First-principles data

third transition state in the aqueous cleavage of the B-O bond of B(OH)2-OSi(OH)3 (a cluster model of borosilicate glass) by HF, 2 further explicit waters, etchant at 1 mol/L, associative path; at this point: B-O breaks; ωB97M-V/SMD//B3LYP-D4; B-O Wiberg bond order (bond to the leaving group): 0.30; intrinsic atomic orbital charge on the central B: 1.00 e; intrinsic atomic orbital charge on the leaving O: -0.83 e
intermediate in the aqueous cleavage of the B-O bond of B(OH)2-OSi(OH)3 (a cluster model of borosilicate glass) by H3PO4, 1 further explicit water, etchant at 1 mol/L, associative path; at this point: adduct; ωB97M-V/SMD//B3LYP-D4; B-O Wiberg bond order (bond to the leaving group): 0.78; intrinsic atomic orbital charge on the central B: 0.90 e; intrinsic atomic orbital charge on the leaving O: -0.90 e